DFT results

FeNi<sub>12</sub>Sb<sub>3</sub> (#123) / DFT (r2SCAN) / d<sub>NN</sub>(Fe–Ni) 2.47 angstrom / nearest-neighbour Ni–Ni distance 2.47 angstrom / d<sub>NN</sub>(Ni–Sb) 2.59 angstrom